SrLuCuSe3 (Cmcm); HSE06; calculated Eg (direct): 2.17 eV
Li4Mn2N2S (I4/mmm, No. 139); r2SCAN+rVV10; average volume per atom: 11.5 Å^3/atom
CsScI3 (P63/mmc); r2SCAN+rVV10; relative mass loss Δm/m0 for the first I removal step: 45.4 %
MoSI (F-43m, No. 216); HSE06; calculated band gap: 1.71 eV
LiCuAuSn (P-3m1, No. 164); r2SCAN; rigidity modulus: 36 GPa; Young's modulus: 93 GPa
Li2RuTaO6 (Pc, No. 7); PBE, unrelaxed; average altermagnetic spin splitting (PBE): 0.025 eV; maximum altermagnetic spin splitting (PBE): 0.13 eV; highest magnetic moment on any atomic site at the PBE level: 1.07 μB
Ni2F7 (Imma, No. 74); r2SCAN+U; average volume per atom: 12.1 Å^3/atom
Ag2ZnSe2 (P21, No. 4); r2SCAN+rVV10; density: 6.92 g/cm³; energy above the lowest-energy combination of other phases: 51 meV/atom; cohesive energy (E_coh): 3.04 eV per atom; electronic density of states at the Fermi level N(EF): 0.01 per eV per atom
Li2CdCl4 (Cmmm, No. 65); r2SCAN+rVV10; average volume per atom: 20.2 Å^3/atom
Li3MgPt2Sb2 (I-42d, No. 122); r2SCAN; magnetization M: 0.00 μ_B/atom
Ba2VF6 (I4/mmm); r2SCAN+U; ΔHf: -3.79 eV per atom
Bi2CdSe4 (C2/m, No. 12); r2SCAN+rVV10; average volume per atom: 27.4 Å^3/atom
CsAtF (I4/mmm, No. 139); r2SCAN+rVV10; density: 5.79 g/cm³; energy above the lowest-energy combination of other phases: 10 meV/atom
elpasolite Cs2NaLaCl6 (Fm-3m); r2SCAN+rVV10; average volume per atom: 32.4 Å^3/atom
Ag2XeF6 (Cmce); r2SCAN; calculated Eg (direct): 0.92 eV
GdMg2Rh5B2 (Cmmm); r2SCAN; magnetization M: 0.71 μ_B/atom